Formula & Symmetry & Case & Method & Remark & Result \\
\hline
Ru$_{2}$Ni$_{2}$Cu & I4/mmm, #139 & - & GGA-PBEsol & without LO-TO splitting & top zone-centre optical mode 283 1/cm \\
(0001)-oriented V$_{4}$Mo surface & R$\bar{3}$m, #166 & 13.0 Å film & r²SCAN & - & E$_{surf}$ 3.23 J/m2 \\
MgZn2Al2 & I4/mmm & Ag substituting for Zn, 1 in 10 & AM05 & - & DOS within ~0.4 eV of E$_{F}$ 0.333 states/eV per atom \\
(100)-oriented GaAl$_{4}$P$_{4}$As surface & Imm2, #44 & 7.8 Å film & HSE & - & E$_{surf}$ 0.91 J/m2 \\